Computed values

* Zn2(BO3)(OH) (P21): r²SCAN shear modulus G 22 GPa, modulus of elasticity 54 GPa
* Ba3NiO4 (R-3): r2SCAN+U shear modulus G 34.4 GPa, modulus of elasticity 90 GPa
* La2PbTe (R-3m): r2SCAN+rVV10 shear modulus G 28 GPa, modulus of elasticity 70 GPa
* Ba2IrO5 (Pnma): r2SCAN+rVV10 shear modulus G 52 GPa, modulus of elasticity 133 GPa